We ran PET-OMat-S (machine-learned potential) on MoVS$_2$Se$_2$ in P$\bar{6}$m2, hexagonal (remark: doubtful: it includes the strain energy of another functional's geometry) and found that its energy of formation is -0.75 eV/atom. We ran WC on Au$_2$AgIn in P$\bar{6}$m2, hexagonal (remark: doubtful: it includes the strain energy of another functional's geometry) and found that its energy of formation is -0.02 eV/atom. When Sr2TiSnO6 in Fm-3m is calculated with rigid-ion Morse (force field), the volume is 12.7 Å³/atom. We ran r2SCAN meta-GGA on ordered Mg$_{0.75}$Zn$_{0.25}$O in Pm$\bar{3}$m, cubic (strained +0.75% in shear between [001] and [110]) (remark: doubtful) and found that its hole mass (harmonic mean over directions) is 0.943 m_e. When Ga2InB3Sb6 in R3 (at 3 GPa) is calculated with r2SCAN+rVV10, the density of states within about 0.4 eV of the Fermi level is 0.238 states/eV per atom. When FeScO$_3$ in R32, rhombohedral is calculated with rigid-ion Morse (force field) (remark: not the ground state), the shear modulus (Hill average) is 103.1 GPa, the Young's modulus (Hill average) is 267.6 GPa, the elastic constant C11 is 360.6 GPa, the elastic constant C12 is 162.3 GPa, the elastic constant C13 is 156.3 GPa and the elastic constant C33 is 322.8 GPa. When NaTaSO$_2$ in P4/mmm, tetragonal (biaxial ε$_∥$ = +2%, (110) plane) is calculated with r2SCAN meta-GGA (remark: doubtful), the hole mass (harmonic mean over directions) is 0.511 m_e. We ran GGA-PBE on CdAl$_2$HfO$_6$ in P$\bar{3}$m1, trigonal (biaxial ε$_∥$ = -1.5%, (0001) plane) and found that its lattice constant a is 3.354 Å, its lattice constant c is 11.63 Å, its density is 6.459 g/cm³, its mean distance to the nearest neighbour is 1.921 Å, its shortest distance from Hf to its first shell of neighbours is 2.110 Å and its longest distance from Hf to its first shell of neighbours is 2.407 Å. We ran GGA-PBEsol on NaCO2 in P2_1/c, monoclinic (-1% uniaxial strain along [010]) and found that its longest distance from Na to its first shell of neighbours is 2.533 Å and its mean transverse strain is 0.428 %. When HfTi$_2$IrSi$_4$ in Pm, monoclinic is calculated with MACE-MPA-0 (machine-learned potential), the volume is 15.0 Å³/atom. We ran HSE06 hybrid DFT on a 2D sheet of VSe$_2$ (isotropic in-plane strain of +1%) (remark: not the ground state; doubtful: this k-mesh is coarse for a metal) and found that its work function is 4.76 eV. When Ba$_3$Sr$_2$V$_4$O$_{15}$ in P$\bar{3}$m1, trigonal is calculated with PBE+U, the lattice constant a is 5.597 Å and the lattice constant c is 11.58 Å. We ran GGA-PBEsol on CoNiAl2 in P4/mmm (-1.2% biaxial strain in the (110) plane) and found that its volume is 11.5 Å³/atom. We ran r2SCAN meta-GGA on S phase (MgCuAl$_2$) (strained +2.25% in shear between [100] and [010]) and found that its density of states within about 0.2 eV of the Fermi level is 0.265 states/eV per atom. When Ta$_2$VN$_3$ in P$\bar{6}$, hexagonal (biaxial ε$_∥$ = -1.5%, (0001) plane) is calculated with PET-OMat-S (machine-learned potential), the energy relative to the unstrained cell is 9.058 meV/atom and the mean in-plane stress, positive in tension is -9.273 GPa. When CsTlBr$_3$ in Fm$\bar{3}$m, cubic is calculated with GGA-PBEsol, the theoretical smallest direct gap is 0.994 eV.